Task: estimate the DFT-HSE06 result for AgMo3O10 (P2/c).
Answer: calculated smallest direct band-gap energy Eg,dir 2.66 eV, mass density 4.62 g/cm^3 and energy above the convex hull of competing phases 59 meV/atom

Task: estimate the DFT-HSE06 result for CsPrF4 (Pnma) (remark: 4f levels left out).
Answer: calculated band gap 8.89 eV